DFT results

Within DFT (r2SCAN), wurtzite GaN with Ca on 18.8% of the cation sites and compensating vacancies on 6.25% of the N sites (stress-free, one quasi-random Ga39Ca9N45 cell) (remark: not checked against measurements) is found to have a piezoelectrically stiffened longitudinal sound velocity along the c axis of 6.91 km/s.